DFT results

Formula & Symmetry & Functional & Result \\
\hline
V4Rh5As5 & I-4 & r²SCAN + spin-orbit coupling & spin splitting of the valence band 0.00 meV; k-linear spin-splitting coefficient of the valence band 0.05 eV Å; spin-splitting energy ΔE (CB) 0.00 meV \\
AgCu2Sr & R3m, No. 160 & DFT-r2SCAN & absorption cross section per particle volume (C_abs/V) for a small sphere immersed in water, 400 to 700 nm 29 μm²/μm³; absorption cross section per particle volume (C_abs/V) for a small sphere immersed in water, 700 to 1350 nm 5.5 μm²/μm³ \\
Al2Cu3Ba & Cmcm, No. 63 & DFT-r2SCAN & electric field gradient Vzz at Ba -11.7 ×10²¹ V/m²; asymmetry parameter η of the Ba EFG tensor 0.11; Ba quadrupolar coupling magnitude 67.0 MHz; highest pure quadrupole resonance frequency of barium 33.6 MHz; electric field gradient Vzz at Al -0.78 ×10²¹ V/m²; asymmetry parameter η of the Al EFG tensor 0.32 \\
LaZrTa3O11 & C2 & DFT-r2SCAN & me* along [101] 3.8 m_e; effective mass of electrons at an angle of 25° to the crystallographic a axis 6.9 m_e; me*[010] 20 m_e \\